Hydrogen in an interstitial position complexed with oxygen in an interstitial position in β-silicon nitride (charge 0, spin 1/2, about C1 symmetry, nucleus: N with 3 Si at 1.74 Å, 2.53 Å from the atom with the most spin) was studied in DD-PBE0 on HSE06 geometries (remark: this charge is never the stable one), where its isotropic ¹⁴N hyperfine coupling a equals 2.76 MHz, its axial ¹⁴N hyperfine coupling b (A∥ = a + 2b) equals 3.05 MHz, its quadrupole coupling eQVzz/h of ¹⁴N equals -2.40 MHz and its net spin on the atom (in its Voronoi cell) equals 0.049 electrons.
Within DD-PBE0 on HSE06 geometries, a vacant aluminum site complexed with hydrogen in an interstitial position in aluminum nitride (AlN) (charge -1, spin 1/2, about Cs symmetry, nucleus: N with 3 Al at 1.80 to 1.82 Å, 3.36 Å from the atom with the most spin, mean of 2 alike) is found to have an isotropic ¹⁴N hyperfine coupling a of 4.84 MHz, an axial ¹⁴N hyperfine coupling b (A∥ = a + 2b) of 2.53 MHz and a net spin on the atom (in its Voronoi cell) of 0.049 electrons.
Within DD-PBE0 on HSE06 geometries, oxygen-site nitrogen complexed with oxygen-site nitrogen in zinc oxide (ZnO) (charge +1, spin 1/2, about C1 symmetry, nucleus: N with 1 N at 1.18 Å and 2 Zn at 2.10 to 2.16 Å, part of the defect and with the most spin) (remark: this charge is never the stable one) is found to have an isotropic ¹⁴N hyperfine coupling a of 9.79 MHz, an axial ¹⁴N hyperfine coupling b (A∥ = a + 2b) of 25.4 MHz, a quadrupole coupling eQVzz/h of ¹⁴N of 4.99 MHz and a net spin on the atom (in its Voronoi cell) of 0.440 electrons.
Within DD-PBE0 on HSE06 geometries, nitrogen-site carbon complexed with hydrogen in an interstitial position in sinoite (disilicon dinitride oxide) (charge -1, spin 1/2, about C1 symmetry, nucleus: N with 3 Si at 1.68 to 1.74 Å, 2.27 Å from the atom with the most spin) (remark: this charge is never the stable one) is found to have an isotropic ¹⁴N hyperfine coupling a of 7.76 MHz, an axial ¹⁴N hyperfine coupling b (A∥ = a + 2b) of 1.64 MHz, a quadrupole coupling eQVzz/h of ¹⁴N of -1.90 MHz and a net spin on the atom (in its Voronoi cell) of 0.030 electrons.
A vacant boron site complexed with a vacant nitrogen site in h-boron nitride (at the measured lattice, charge -1, spin 1/2, about C2v symmetry, nucleus: N with 3 B at 1.43 to 1.47 Å, 2.49 Å from the atom with the most spin, mean of 2 alike) was studied in DD-PBE0 on HSE06 geometries, where its isotropic ¹⁴N hyperfine coupling a equals 7.04 MHz, its axial ¹⁴N hyperfine coupling b (A∥ = a + 2b) equals 1.13 MHz, its quadrupole coupling eQVzz/h of ¹⁴N equals -0.05 MHz and its net spin on the atom (in its Voronoi cell) equals 0.017 electrons.
Ti on Ga's site in wurtzite GaN (space group P63mc) (charge 0, spin 1/2, about Cs symmetry, nucleus: N with 3 Ga at 1.94 Å and 1 Ti at 2.04 Å, 2.04 Å from the atom with the most spin) was studied in PBEsol on HSE06 geometries, where its isotropic ¹⁴N hyperfine coupling a equals -0.25 MHz, its axial ¹⁴N hyperfine coupling b (A∥ = a + 2b) equals 0.53 MHz, its quadrupole coupling eQVzz/h of ¹⁴N equals -1.31 MHz and its net spin on the atom (in its Voronoi cell) equals 0.014 electrons.
Within DD-PBE0 on HSE06 geometries, oxygen-site nitrogen in tetragonal germania (charge +2, spin 1/2, about C1 symmetry, nucleus: N with 1 O at 1.41 Å and 2 Ge at 1.86 to 2.04 Å, part of the defect and with the most spin) (remark: this charge is never the stable one) is found to have an isotropic ¹⁴N hyperfine coupling a of 45.2 MHz, an axial ¹⁴N hyperfine coupling b (A∥ = a + 2b) of 42.7 MHz, a quadrupole coupling eQVzz/h of ¹⁴N of -5.15 MHz and a net spin on the atom (in its Voronoi cell) of 0.789 electrons.
Within HSE, N on O's site in monoclinic HfO2 (space group P21/c) (charge 0, spin 1/2, on the O site with 3 Hf at a mean 2.08 Å, about C1 symmetry, nucleus: N with 3 Hf at 2.10 to 2.18 Å, part of the defect and with the most spin) (remark: this charge is never the stable one) is found to have an isotropic ¹⁴N hyperfine coupling a of 16.2 MHz, an axial ¹⁴N hyperfine coupling b (A∥ = a + 2b) of 36.2 MHz, a quadrupole coupling eQVzz/h of ¹⁴N of 6.65 MHz, a field-gradient asymmetry η of 0.05, a net spin on the atom (in its Voronoi cell) of 0.846 electrons and a net s spin on the atom (in its PAW sphere) of 0.016 electrons.
Within r2SCAN on HSE06 geometries, oxygen-site nitrogen in α-aluminum oxide (space group R-3c, #167) (charge +2, spin 1/2, about C1 symmetry, nucleus: N with 1 O at 1.44 Å and 3 Al at 1.96 to 2.11 Å, part of the defect and with the most spin) (remark: in a test radical the isotropic part was over 25% off the all-electron value) is found to have an isotropic ¹⁴N hyperfine coupling a of 54.0 MHz and an axial ¹⁴N hyperfine coupling b (A∥ = a + 2b) of 39.1 MHz.
Silicon-site germanium complexed with oxygen-site nitrogen in low quartz (silica) (charge +1, spin 1, about C1 symmetry, nucleus: N with 1 Si at 1.81 Å and 1 Ge at 1.90 Å, part of the defect and with the most spin) was studied in r2SCAN on HSE06 geometries (remark: in a test radical the isotropic part was over 25% off the all-electron value), where its isotropic ¹⁴N hyperfine coupling a equals 54.5 MHz and its axial ¹⁴N hyperfine coupling b (A∥ = a + 2b) equals -21.6 MHz.
Oxygen-site nitrogen in monoclinic HZO (HfZrO4) (space group Pc, #7) (polar orthorhombic phase, Hf and Zr in alternate (001) planes, charge +2, spin 1/2, on the O site with 2 Hf and 1 Zr at a mean 2.11 Å, about C1 symmetry, nucleus: N with 1 O at 1.38 Å, 1 Hf at 2.10 Å and 1 Zr at 2.22 Å, part of the defect and with the most spin) was studied in r2SCAN on HSE06 geometries (remark: in a test radical the isotropic part was over 25% off the all-electron value), where its isotropic ¹⁴N hyperfine coupling a equals 52.9 MHz and its axial ¹⁴N hyperfine coupling b (A∥ = a + 2b) equals 39.3 MHz.